When As$_2$CaMn$_2$ [No. 164] is calculated with r2SCAN+rVV10, the net spin moment is 0.00 μB/atom. When B1 caesium fluoride is calculated with B3LYP, the net spin moment is 0.00 μB/atom. We ran HSE on alpha-zinc diphosphide and found that its net spin moment is 0.00 μB/atom. When Ba3Sr2As4 [Cmc21] is calculated with r²SCAN, the net spin moment is 0.00 μB/atom. We ran r²SCAN on FeNaSe$_2$ [No. 122] and found that its net spin moment is 0.00 μB/atom. When CsSbF6 [P63/mmc] is calculated with HSE, the net spin moment is 0.00 μB/atom. When BBe$_2$FO$_3$ [No. 155] is calculated with r²SCAN, the net spin moment is 0.00 μB/atom. When H$_7$IrMg$_2$ [No. 166] is calculated with r²SCAN, the net spin moment is 0.00 μB/atom. We ran HSE06+D3 on AuNa$_3$O$_2$ [No. 72] and found that its net spin moment is 0.00 μB/atom. When F$_5$Fe$_2$ORb [No. 74] is calculated with r2SCAN+U, the net spin moment is 0.00 μB/atom. We ran r²SCAN on AuCs$_2$Sn$_2$ [No. 82] and found that its net spin moment is 0.00 μB/atom. When GePbS$_4$Tl$_2$ [No. 9] is calculated with r2SCAN+rVV10, the net spin moment is 0.00 μB/atom. We ran r²SCAN on AuO$_6$Tb$_3$ [No. 2] (remark: 4f moments left out) and found that its net spin moment is 0.00 μB/atom. We ran HSE on LaO$_4$TiTl [No. 129] and found that its net spin moment is 0.00 μB/atom. When RuSnW [No. 216] is calculated with r²SCAN, the net spin moment is 0.00 μB/atom. When AlB$_{13}$BeMg [No. 12] is calculated with r²SCAN, the net spin moment is 0.00 μB/atom. We ran HSE on ordered Ba$_{0.5}$Ca$_{0.5}$CO$_3$ [No. 155] and found that its net spin moment is 0.00 μB/atom. We ran GGA-PBE on Cs$_3$Se$_4$V [No. 11] and found that its net spin moment is 0.00 μB/atom. We ran HSE on AlAs$_2$Sc [No. 122] and found that its net spin moment is 0.00 μB/atom. When SrRh2Cu3 [Cmmm] is calculated with r²SCAN, the net spin moment is 0.00 μB/atom. We ran r2SCAN+rVV10 on NaBa2OsO6 [Fm-3m] and found that its net spin moment is 0.10 μB/atom. When it is measured, the saturation moment per atom is 0.02 μB (double perovskite). When In2Te3 [P21/c] is calculated with r2SCAN+rVV10, the net spin moment is 0.00 μB/atom. We ran r2SCAN+rVV10 on BeCd$_4$Se$_5$ [No. 82] and found that its net spin moment is 0.00 μB/atom. When Rh2ZrIn [Fm-3m] is calculated with GGA-PBE, the net spin moment is 0.00 μB/atom.